ordered Hg0.5Cd0.5Se (space group No. 160) by HSE06 hybrid DFT => theoretical energy band gap 0.45 eV
Mo2Cr3Fe (space group No. 166), uniaxial strain ε = +3% along [11-20] by PET-OMat-S (machine-learned potential) => lowest optical phonon frequency at Γ (imaginary shown as negative) 123.0 cm⁻¹
TaNi2Al3 (space group P4/mmm) by r2SCAN meta-GGA => e-ph resistivity at 300 K (I ∥ ab) 13.34 uOhm cm, phonon resistivity ρph parallel to c at T = 300 K 13.75 uOhm cm, electron-phonon coupling strength λ 0.292, electronic mean free path ℓ at 300 K 12.38 nm
SiPt (space group No. 221) by BLYP => theoretical energy band gap 0.00 eV [expt.: SiPt (B31, Pnma): band gap = 0 eV (a metal, no gap)]
Rb2NaZnF6 (space group No. 225) by GGA-PBEsol => Hill-averaged shear modulus GH 21.26 GPa, E_Hill 54.77 GPa, C11 75.21 GPa, C12 26.94 GPa, C44 19.54 GPa, ν (Hill average) 0.288
Zr3Te (space group No. 223) by r2SCAN meta-GGA => volume per atom 22.0 Å3/atom
Ag2ZnSiS2TeSe (space group P1) by r2SCAN meta-GGA => electron effective mass m* 0.17 m0
ordered KLaS0.5Se1.5 (space group No. 156) by OFR2 => volume per atom 30.5 Å3/atom
MnVCo6Ga4 (space group No. 12) by GGA-PBEsol => volume per atom 11.4 Å3/atom
ordered Rb1.5K0.5S (space group No. 115) by GGA-PBEsol (remark: without LO-TO splitting) => ω_max(Γ) 181 cm⁻¹
Li4Sr3SnGeN6 (space group No. 8) by r2SCAN meta-GGA => electron effective mass m* 0.30 m0
1T-zirconium diselenide (space group No. 164) by HSE06+D3(BJ) => theoretical energy band gap 0.99 eV [expt.: optical gap = 1.2 eV (nominal composition, actually Se-deficient, optical measurements)]
Sc2MnIr2Sn (space group P-3m1) by GGA-PBEsol => bulk modulus K 138 GPa
BeZnSnPbAs4 (space group No. 82) by r2SCAN meta-GGA => volumetric mass density 5.978 g/cc, average nearest-neighbor distance 2.398 angstrom, lattice constant a 5.778 angstrom, cell parameter along the c axis 11.65 angstrom, average distance from Sn to its 4 nearest neighbors 2.620 angstrom, average distance from Pb to its 4 nearest neighbors 2.722 angstrom
zinc-blende Si0.5Ge0.5, under 6 GPa pressure by TASK => theoretical energy band gap 0.99 eV [expt.: Si0.5Ge0.5 (alloy, amorphous): optical gap = 1.43 eV (film, hydrogenated a-Si,Ge:H, about 50 at.% Ge, magnetron sputtered, Tauc plot)]
MoMnFeAl (space group No. 99), +1.2% (100) biaxial strain by r2SCAN meta-GGA => theoretical energy band gap 0.00 eV